Simulation summary

Crystal & Symmetry & System & Theory & Remark & Result \\
\hline
bare Co(0001) & - & reaction Mo(MeCp)(CO)2(NO) → O* + C8H7MoNO2* (Mo(MeCp)(CO)2(NO) = dicarbonyl(methylcyclopentadienyl)(nitrosyl)molybdenum), 0.84 nm² cell & RPBE//r2SCAN+rVV10 & r2SCAN+rVV10 missed its lab check on barriers; other bonds change too & activation barrier (from the adsorbed state) 0.88 eV; transition-state energy (relative to the separated reactants) 0.54 eV \\
5-atom Cu cluster on TiN(111), with a full layer of O in the places of the next N, and H on one O in three & - & lowest form found, unreacted with the surface & RPBE & the same calculation in r2SCAN+rVV10 missed its lab check; the intact adatom is only metastable; an idealized termination & binding energy per atom against isolated adatoms (positive if bound) 1.40 eV; energy to detach one atom as an isolated adatom 2.26 eV \\
Ge (Fd-3m) with Sb on 0.463% of the Ge sites (2.0×10²⁰ cm⁻³) & - & periodic array of neutral dopants, at the undoped r2SCAN lattice, site symmetry -43m & r²SCAN & not checked against measurements & mean nearest-neighbor distance of Sb 2.634 Å; displacement of Sb from the lattice site 0.00 Å; mean nearest-neighbor distance of the replaced atom in the undoped host 2.458 Å \\
reaction BO2(g) → BO(g) + O(g) & - & - & CCSD(T)//ωB97X-D3(BJ) & not checked against measurements & bond dissociation energy at 0 K 5.42 eV \\
Ge & Fd-3m & Al on Ge's site at the 30° Shockley partial, Burgers vector 1/6⟨112⟩, line along ⟨110⟩, glide plane (111), core structure: glide set, with its core atoms paired along the line, one defect per 16.1 Å of line & r²SCAN & - & distance from Al to its nearest atom (at the core, charge -1) 2.43 Å; Löwdin charge of Al (at the core, charge -1) 0.16 e; distance of its best site from the core's centre (charge -1) 3.3 Å; excess Voronoi volume of its best site in the clean core (charge -1) 5.8 % \\
gas-phase dissociation MoO(OMe)⁺ → MoO + OCH3⁺ (rearranged) & - & - & ωB97M-V//ωB97X-D3(BJ) & not checked against measurements & dissociation energy at 0 K 4.02 eV \\
bare Pt(111) & - & MoF6 adsorbed, 1.07 nm² cell & transition-state theory on rev-vdW-DF2//r2SCAN+rVV10 & this method missed its lab check on desorption; a structure isn't fully relaxed; its electronic state is in doubt & Arrhenius activation energy of molecular desorption (250 °C) 0.28 eV; log10 of the rate constant of molecular desorption in s⁻¹ (150 °C) 11.6; log10 of the rate constant of molecular desorption in s⁻¹ (250 °C) 12.3; log10 of the rate constant of molecular desorption in s⁻¹ (350 °C) 12.7; log10 of the rate constant of molecular desorption in s⁻¹ (450 °C) 13.0 \\
ferroelectric Pca2_1 Hf0.5Zr0.5O2(001) film sandwiched between C-terminated TaC(111) electrodes under short-circuit conditions & - & 8 cation planes thick, ordered alloy, rock-salt TaC strained to fit the film, single domain, polarization counted from cubic fluorite, at the interface that the polarization points away from & r2SCAN+rVV10 & not checked against measurements; an electrode reconstructed; an interface reacted & areal density of contacts from the film's O to the electrode's C 3.8 per nm²; shortest length of contacts from the film's O to the electrode's C 1.32 Å; mean length of contacts from the film's O to the electrode's C 1.35 Å; areal density of contacts from the film's O to the electrode's Ta 11.4 per nm²; shortest length of contacts from the film's O to the electrode's Ta 2.02 Å; mean length of contacts from the film's O to the electrode's Ta 2.12 Å \\
NiSi & No. 62 & freestanding 0.67-nm-thick (010)-oriented thin film, 4 atomic layers, with 3.5 O atoms/nm² adsorbed in an ordered layer on the top face & RPBE on rescaled r2SCAN geometries & - & density of states at the Fermi level (per atom of the conductor) 0.370 states/(eV atom) \\
the gas-phase reaction TiCl4(py) → TiCl4 + pyridine & - & py: pyridine & a collision-limit estimate on r2SCAN-D4//PBE0-D3(BJ) & not checked against measurements & log10 of an upper bound on the high-pressure rate constant in s⁻¹ (200 °C) 11.3; log10 of an upper bound on the high-pressure rate constant in s⁻¹ (300 °C) 12.5 \\
Si & - & Au substitutional (Au_Si), charge 0, spin 1/2, about C1 symmetry, nucleus: Si with 3 Si at 2.30 to 2.36 Å and 1 Au at 2.38 Å, 3.95 Å from the atom with the most spin & HSE & not the lowest state that a search found; the ground state is unsure & net spin on the atom (in its Voronoi cell) 0.063 electrons; net s spin on the atom (in its PAW sphere) 0.002 electrons; net p spin on the atom (in its PAW sphere) 0.021 electrons; net d spin on the atom (in its PAW sphere) 0.003 electrons \\
electrode reaction [SnF3(H2O)3]⁺ + 2 e⁻ = [SnF3]⁻ + 3 H2O in water & - & - & ωB97M-V/SMD//B3LYP-D4 with 12 explicit outer waters plus a DLPNO-CCSD(T) correction found without them & the method's mean absolute error on like measurements is 0.09 V & standard reduction potential vs SHE -0.02 V \\
aqueous cleavage of the Si-N bond of Si(NH2)3-N(SiH3)2 (a cluster model of silicon nitride) by water (helped by NH4⁺) & - & 3 further explicit waters, etchant at 1 mol/L, associative path & r2SCAN-D4/SMD//B3LYP-D4 & this method missed its lab check & Gibbs energy of the third intermediate relative to the separated reactants (adduct, 25 °C) 3.3 kJ/mol; Gibbs energy of the fourth transition state relative to the separated reactants (2 H transfers, 25 °C) 2.1 kJ/mol; Gibbs energy of the fourth intermediate relative to the separated reactants (adduct, 25 °C) -59.6 kJ/mol; Gibbs energy of the fifth intermediate relative to the separated reactants (adduct, 25 °C) 10.8 kJ/mol; Gibbs energy of the sixth transition state relative to the separated reactants (H transfer, 25 °C) 12.9 kJ/mol; Gibbs energy of the sixth intermediate relative to the separated reactants (adduct, 25 °C) 9.8 kJ/mol \\
the aqueous cleavage of the Si-Si bond of SiF3-SiH3 (a cluster model of silicon) by HF2⁻ & - & 3 further explicit waters, etchant at 1 mol/L, associative path & PBE0-D3(BJ)/SMD//B3LYP-D4 & this method missed its lab check; in ωB97M-V/SMD it lies below a neighboring minimum, so is no barrier from that side & Gibbs energy of the first transition state relative to the separated reactants (Si-F forms, 25 °C) 25.2 kJ/mol \\
near-interfacial V_O in an amorphous SiO2/InGaZnO4 bilayer, both layers amorphous & - & 3.3 Å into the amorphous InGaZnO4 from interface 1, total charge +1, reaction: H in the O vacancy → the vacancy + H on a nearby anion & r²SCAN & one path at one site in one model; the reactants have a lower arrangement; only H's modes are counted; not checked against measurements & zero-point correction to the forward barrier (with hydrogen) -0.061 eV; zero-point correction to the forward barrier (with deuterium) -0.043 eV; zero-point correction to the reverse barrier (with hydrogen) -0.188 eV; zero-point correction to the reverse barrier (with deuterium) -0.133 eV; zero-point correction to the reaction energy (with hydrogen) 0.128 eV; zero-point correction to the reaction energy (with deuterium) 0.090 eV \\
non-crystalline In–Ga–Zn oxide with [In]:[Ga]:[Zn] = 1:3:2 & - & O atom (bonded to 1 In and 3 Zn; 3.99 Å from the defect) at interstitial H (charge +1; as a hydroxyl; nearest metals Zn at 2.4 Å, Zn at 2.5 Å, In at 2.6 Å, Zn at 2.7 Å and Zn at 3.0 Å) & r²SCAN & not checked against measurements; a learned potential made the glass; without the cell's charged background, about 0.2 eV higher per unit of positive charge; with the core hole its sign may differ & initial-state O 1s binding-energy shift (relative to its element's mean in the defect-free film) -0.14 eV; initial-state O 1s binding-energy shift (relative to the same atom without the defect) 0.09 eV \\
a-In-Ga-O (cation ratio In:Ga = 2:1) & - & O vacancy (charge +1; the missing O was bonded to 1 In and 2 Ga; nearest metals Ga at 1.8 Å, Ga at 2.1 Å, In at 2.3 Å, In at 3.1 Å and In at 3.5 Å) & HSE06 on r2SCAN geometries & not checked against measurements; a learned potential made the glass; it may ionize in a larger cell; this form is never the stable one in HSE06 & standard deviation of the whole ESR pattern from In, Ga and H hyperfine splittings 112.8 mT; standard deviation of the whole ESR pattern from In, Ga and H hyperfine splittings (without the nucleus that adds most) 62.3 mT; participation ratio of the spin (as a share of a cell of about 180 atoms) 0.042 \\
GaN(0001), with three F for every four top Ga atoms & - & surface Ga atom (bonded to F and 3 N; 1.7 Å below the surface's top heavy atom; one of 3 alike) & HSE06 ΔSCF on r2SCAN+rVV10 geometries & its lab check passed, but had no case like this; the slab has an unscreened polarization field; the slab's own field lowers the top's lines by roughly 0.2 eV against the substrate's & core-level Ga 2p3/2 binding-energy shift (relative to the substrate's own line) -0.06 eV \\
AlIr & No. 221 & - & RPBE & not checked against measurements; pairs of vacancies form at almost no cost in this crystal & Schottky defect formation energy per formula unit (defects far apart) -0.05 eV; antisite pair formation energy (defects far apart) 5.47 eV; Ir Frenkel pair formation energy (defects far apart) 7.20 eV; Al Frenkel pair formation energy (defects far apart) 7.91 eV \\
the gas-phase reaction Ge(OH)2 → Ge(OH) + OH & - & - & a collision-limit estimate on ωB97M-V//PBE0-D3(BJ) & not checked against measurements & log10 of an upper bound on the high-pressure rate constant in s⁻¹ (200 °C) -31.1; log10 of an upper bound on the high-pressure rate constant in s⁻¹ (300 °C) -22.6; log10 of an upper bound on the high-pressure rate constant in s⁻¹ (400 °C) -16.6 \\
amorphous In-Zn oxide (In:Zn = 1:3) & - & O atom (bonded to 1 In and 3 Zn; 3.88 Å from the defect) at an O vacancy holding two H (charge +2; as one H on metal and a hydroxyl; the missing O was bonded to 3 In and 1 Zn; nearest metals Zn at 2.1 Å, In at 2.1 Å, In at 2.2 Å, In at 2.7 Å and Zn at 2.8 Å) & LAK on r2SCAN geometries & such values missed their lab check; a learned potential made the glass & quadrupole coupling C_Q of ¹⁷O -2.77 MHz \\
SiO2 on Si0.75Ge0.25(001) coherently strained to Si & - & Si dangling bond (backed by two Si and one Ge, a centre of the Pb family) near the interface, 0.9 Å into the Si0.75Ge0.25 from interface 1, total charge 0, reaction: Si-H + HF → Si-F + H2 & r2SCAN + transition-state theory with a kT/h prefactor & one path at one site in one model; not checked against measurements & log10 of the zero-point-corrected forward rate per second (at 125 °C) -4.7; log10 of the zero-point-corrected forward rate per second (at 400 °C) 2.7 \\
bond-breaking step NH3* → NH2* + hydrogen adatom on molybdenum (110) with a preadsorbed N(CH3)2 density of 2.7 nm⁻² & - & 1.12 nm² cell & harmonic transition-state theory on optB88-vdW//rev-vdW-DF2 & the same calculation in rev-vdW-DF2 missed its lab check on clean surfaces' barriers; any barrier to entering the layer is left out & log10 of the reaction probability per collision from the gas (300 °C, if the layer doesn't block it) -0.3 \\
gas-phase dissociation CuCp(NCMe)⁻ (rearranged) → Cu(NCMe) + Cp⁻ & - & NCMe: acetonitrile & ωB97M-V//ωB97X-D3(BJ) & not checked against measurements & dissociation energy at 0 K 1.65 eV \\